When dissociative electron attachment to gas-phase TeO(OH)2 yielding O⁻ and Te(OH)2 is calculated with PBE0-D3(BJ)//ωB97X-D3(BJ) (remark: not checked against measurements), the thermochemical threshold energy at 0 K is 2.68 eV. When the isolated neutral Na–Pb diatomic system (lowest-energy electronic solution found, vs. two non-interacting atoms) is calculated with scalar-relativistic CCSD(T) (remark: not checked against measurements; lacks spin-orbit coupling, which matters here), the interaction energy (0.9 Å apart) is 187.4 eV, the interaction energy (1 Å apart) is 121.0 eV, the interaction energy (1.1 Å apart) is 77.92 eV, the interaction energy (1.2 Å apart) is 50.77 eV, the interaction energy (1.3 Å apart) is 33.63 eV and the interaction energy (1.4 Å apart) is 22.65 eV. When the reaction RhOBr(g) + e⁻ → RhBr⁻(g) + O(g) is calculated with ωB97M-V//ωB97X-D3(BJ) (remark: not checked against measurements; unsure, as CCSD(T) disagrees), the thermochemical threshold energy at 0 K is 1.89 eV. We ran HSE06 (partly with r2SCAN force constants) + T-matrix and Boltzmann transport on interstitial H in monoclinic HfO2 (space group P21/c) (charge -1, no free-carrier scattering, averaged over directions) (remark: the same calculation in r2SCAN missed its lab check on dopants that give free carriers; the defect's scattering is probably a little low; the host's anharmonic force constants fit less well than usual) and found that its lattice thermal conductivity at 300 K (1e17 defects/cm³) is 13.1 W/(m K), its lattice thermal conductivity at 300 K (1e18 defects/cm³) is 13.0 W/(m K), its lattice thermal conductivity at 300 K (1e19 defects/cm³) is 12.8 W/(m K), its lattice thermal conductivity at 300 K (1e20 defects/cm³) is 11.3 W/(m K) and its lattice thermal conductivity at 300 K (1e21 defects/cm³) is 6.92 W/(m K). When the mean spectrum of 8 random O atoms in amorphous InGaZnO4 (defect-free, quenched sample 8, 1 eV broadening, energy scale calibrated to ZnO's measured peak) is calculated with r2SCAN with a full core hole (remark: not checked against measurements; a learned potential made the glass), the peak cross-section of the O K-edge absorption (the only peak) is 0.93 Mb. When an In atom (bonded to 6 O; 2.65 Å from the defect) at interstitial H (charge +1; as a hydroxyl; nearest metals Zn at 2.5 Å, In at 2.7 Å, Zn at 2.7 Å, In at 2.8 Å and Zn at 2.8 Å) in amorphous In-Ga-Zn oxide (In:Ga:Zn = 3:1:1) is calculated with r²SCAN (remark: such values missed their lab check, which had only other elements; a learned potential made the glass), the quadrupole coupling C_Q of ¹¹⁵In is 142 MHz and the field-gradient asymmetry η is 0.80. When the gas-phase dissociation Al(NEt2)3⁺ → Al(NEt2)2⁺ + NEt2 is calculated with ωB97M-V//ωB97X-D3(BJ) (remark: not checked against measurements), the dissociation energy at 0 K is 2.31 eV. When the 8-formula-unit anatase TiO2 supercell with 1 Ge substituted for Ti (stress-free, space group P-42m, the ideal anatase cell's axes a ≤ b, single domain at 0 K and fixed strain) is calculated with GGA-PBEsol (remark: the same calculation in r2SCAN+rVV10 missed its lab check), the mean static permittivity is 39.3, the static permittivity along a is 46.3, the static permittivity along b is 46.3 and the static permittivity along c is 25.4. When the loss of one H atom from adsorbed CH3CH2C(O)CHCHCHCH to the Ru(0001) surface, leaving CH3CH2C(O)CHCHCHC* and H* is calculated with RPBE//rev-vdW-DF2, the activation barrier from the adsorbed reactant is 0.40 eV. We ran r2SCAN+rVV10 on perovskite-phase CdTiO3 (stress-free, space group Pna21, pseudocubic axes a ≤ b ≤ c) and found that its lattice constant a is 3.785 Å, its lattice constant b is 3.785 Å, its lattice constant c is 3.814 Å and its volume per formula unit is 54.62 Å³. When rutile-structured TiO2 with 1 strontium substituted for titanium and 1 missing oxygen atom per 16 formula units (lowest-energy arrangement identified, zero stress, space group Cm (No. 8), axes of the ideal rutile cell with a ≤ b) is calculated with LDA (remark: not checked against measurements; the rutile cell is partly reconstructed; the rutile cell can't hold a distortion that may lower it), the lattice constant a is 4.591 Å, the lattice constant b is 4.591 Å, the lattice constant c is 2.936 Å, the volume per formula unit is 30.94 Å³ and the largest deviation of a cell angle from 90° is 1.0 degrees. When the reaction O-H* + CoCp2 → O-Co(C5H5)* + CpH (CoCp2 = bis(cyclopentadienyl)cobalt) on methylated amorphous SiO2 with 2.8 Si-CH3/nm² and 1.4 OH/nm² (model of SiOCH) (1.45 nm² supercell, gas pressure 10 Pa) is calculated with transition-state theory on HSE06-D3(BJ)//r2SCAN+rVV10 (remark: r2SCAN+rVV10 missed its lab check on sticking probabilities; a spin crossing wasn't calculated; its electronic state is in doubt; one patch of a glass that a learned potential made; the slab may have a lower form), the log10 of the net rate per site in s⁻¹, ignoring competing reactions (150 °C) is -5.0, the log10 of the net rate per site in s⁻¹, ignoring competing reactions (250 °C) is -4.1, the log10 of the net rate per site in s⁻¹, ignoring competing reactions (350 °C) is -3.4 and the log10 of the net rate per site in s⁻¹, ignoring competing reactions (450 °C) is -2.9.